Compound & Symmetry & System & Method & Remark & Result \\
\hline
VFe14Ga & Cmmm & - & r²SCAN & - & largest atomic moment 2.83 μB; magnetisation 2.07 T; size of the spin polarisation at Fermi level 23 % \\
Bi24RuAs7S48 & P1 & - & r2SCAN+rVV10 & - & shear modulus 14 GPa; Young's modulus 35 GPa \\
Ti12SnSb3 & Pmmm & (2 1 2) slab & r²SCAN & - & work function 3.65 eV \\
CsIr2In9 & P6/mmm & face: (0 0 1) & a learned potential, on slabs that it relaxed and DFT didn't & - & mean surface energy of the equilibrium shape, from slabs that a learned potential relaxed and DFT didn't 0.90 J/m²; share of the equilibrium shape on its main form of face, from slabs that a learned potential relaxed and DFT didn't 33 %; flatness of the equilibrium shape, from slabs that a learned potential relaxed and DFT didn't 1.02; elongation of the equilibrium shape, from slabs that a learned potential relaxed and DFT didn't 1; sphericity of the equilibrium shape, from slabs that a learned potential relaxed and DFT didn't 0.96; share of the equilibrium shape on {001}, from slabs that a learned potential relaxed and DFT didn't 1.6 % \\
Ni9Pt2Sb & P4/mmm & - & r²SCAN & - & volume 12.1 Å³ per atom \\
MgGeO3 & Pbca & Cu on Mg's site & the study of a defect (r2SCAN, against HSE06's band edges) & - & defect's formation energy in mid-gap, under the growth that favours it 0.44 eV \\
La12Ni6Al & Im-3 & - & r²SCAN & - & volume 27.8 Å³ per atom \\
Y16MgRu15O48 & P-1 & - & r²SCAN & - & shear modulus 69 GPa; Young's modulus 185 GPa \\
AgSbBr4 & P2/c & - & G0W0 with spin-orbit coupling & - & calculated band gap 3.46 eV \\
LaIn4 & Imma & - & r2SCAN+rVV10 & - & elongation of the equilibrium shape 1.02; flatness of the equilibrium shape 1.017; share of the equilibrium shape on its main form of face 22 %; mean surface energy of the equilibrium shape 0.86 J/m²; formation energy of a 5 nm particle -0.312 eV per atom; sphericity of the equilibrium shape 0.97 \\
NdSe2 (neodymium diselenide) & P21/c & - & r²SCAN & 4f levels left out & calculated band gap 0.24 eV \\
Gd3Pt4Zn4 & Immm & (0 0 1) slab & r²SCAN & - & surface energy 1.19 J/m² \\
Li2TiN2 & P-3m1 & - & r²SCAN & - & density 3.41 g/cm³; cohesive energy 4.71 eV/atom \\
Mo2O3 (molybdenum(III) oxide) & P4/mbm & (1 1 0) slab & r²SCAN & - & surface energy 0.50 J/m² \\
Sr3In2(PO4)4 & P21/c & (010) surface & r²SCAN & - & surface energy 0.73 J/m² \\
Ta8Ir & I4/mmm & - & r²SCAN & - & elongation of the equilibrium shape 1.01; flatness of the equilibrium shape 1; mean surface energy of the equilibrium shape 2.74 J/m²; formation energy of a 5 nm particle 0.161 eV per atom; sphericity of the equilibrium shape 0.95 \\
Bi4MgO9 & P2/c & (11-1) surface & r²SCAN & - & ionization potential 6.54 eV \\
La7Ta8SbO8N16 & P1 & (0 0 1) slab & r²SCAN & perhaps lowered by a distortion & surface energy 1.53 J/m² \\
CrTiTe4 & C2/m & - & r2SCAN+rVV10 & - & volume 26.8 Å³ per atom \\
BiNiSe & P213 & (1 0 0) slab & the study of adsorption in HSE06 (starting from r2SCAN's structures) & - & adsorption energy of H by HSE06 0.12 eV; adsorption energy of S by HSE06 0.17 eV; adsorption energy of H less that of S by HSE06 -0.05 eV \\
Ruddlesden-Popper Sr4Fe3O10 & - & - & r2SCAN+U & - & bulk modulus 145 GPa \\
Ba2BiF2 & I4/mmm & (102) surface & r²SCAN & - & work function 2.73 eV \\
Ce2NdNi9 & R-3m & - & r²SCAN & - & formation energy -0.31 eV per atom \\
2H-tungsten diselenide & - & temperature: 300, carriers: holes, doping: 19 & r²SCAN & - & share of polar phonons in the pure crystal's scattering of holes at 300 K 36 %; rate at which polar phonons scatter holes in the pure crystal at 300 K 1.3 per ps; holes' deformation potential 3.9 eV; electronic permittivity, as AMSET was given it 11.7 \\
ZrNiAl-type DyPdAl & - & - & r²SCAN & - & volume 19.7 Å³ per atom \\
HfMnSi2 & Pbam & (0 1 0) slab & r²SCAN & - & work function 3.66 eV \\
Hg2NpO4 & P-1 & - & HSE06 & - & calculated band gap 2.08 eV \\
La2Ir2Be & C2/c & (11-1) surface & r²SCAN & - & adsorption energy of O by r2SCAN -2.57 eV; adsorption energy of C by r2SCAN 2.07 eV; adsorption energy of C less that of O by r2SCAN 4.633 eV \\
Sm2Fe15Co2 & Cm & - & r²SCAN & 4f moments left out & largest atomic moment 2.94 μB; magnetisation 1.85 T; size of the spin polarisation at Fermi level 46 %; lead of parallel spins over the best other order 60 meV per magnetic atom \\
DyNi4As2 & P42/mnm & - & RPBE & - & adsorption energy of H by RPBE -0.57 eV \\
half-Heusler TiPtGe & - & - & QSGW with the vertex & - & band gap by QSGW with the vertex 1.14 eV; least direct gap by QSGW with the vertex 1.96 eV \\
MgZnS2 & Pna21 & - & the study of doping limits (r2SCAN, against HSE06's band edges) & - & p-type doping limit above the valence-band top 0.12 eV; n-type doping limit below the conduction-band bottom 0.27 eV; lower doping limit 0.12 eV \\